| compound | symmetry | theory | remark | result |
|---|---|---|---|---|
| ZrVGe | I4/mmm, tetragonal | r²SCAN | - | modulus of rigidity 85 GPa; Young's modulus 210 GPa |
| trigonal Sm2O2Se(01-11)/cubic Si(100) junction | - | r2SCAN+rVV10 with HSE06 band edges | 4f levels left out | valence-band offset (Sm2O2Se minus Si) -1.50 eV; conduction-band offset (Sm2O2Se minus Si) 0.359 eV |
| rhombohedral MnTiO3(01-12)/orthorhombic Ge2ON2(100) junction, coincidence cell 2 | - | r2SCAN+rVV10 with HSE06 band edges | - | valence-band offset (MnTiO3 minus Ge2ON2) 1.03 eV; conduction-band offset (MnTiO3 minus Ge2ON2) -0.0771 eV |
| Fm-3m Ar(111) on P63/mmc InSe(0001) | - | r2SCAN+rVV10 | - | work of separation per unit area 0.120 J m-2; minimum interfacial distance 3.78 Å; dipole-induced potential shift at the interface -0.0847 eV |
| MoSe2 on MoS2 | - | r2SCAN+rVV10 with HSE06 band edges | - | conduction-band offset (MoSe2 minus MoS2) 0.336 eV |
| I-43d Cu15Si4(100) on Fm-3m LaP(100) | - | r2SCAN+rVV10 with HSE06 band edges | this method failed a lab check: a barrier's change between two metals on one substrate | n-type Schottky barrier -0.391 eV; p-type Schottky barrier 0.465 eV |
| P-6m2 WN(10-12) on Fd-3m Ge(100) | - | r2SCAN+rVV10 | - | minimum interfacial distance 2.47 Å; dipole-induced potential shift at the interface -0.00177 eV |
| hexagonal Ru(10-11)/rhombohedral Ga2O3(0001) stack, coincidence cell 2 | - | r2SCAN+rVV10 | this method failed a lab check: work of separation | work of separation per unit area 1.83 J m-2 |